{"formula": "C18H4F4N4Te4", "sg": "P-1, No. 2", "xc": "HSE06+D3", "ρ [g/cc]": 2.919, "average nearest-neighbor distance [Å]": 1.360, "a-axis lattice constant [Å]": 4.354, "b-axis lattice constant [Å]": 6.927, "c-axis lattice parameter [Å]": 16.43, "mean Te-site bond distance (CN = 2) [Å]": 2.094}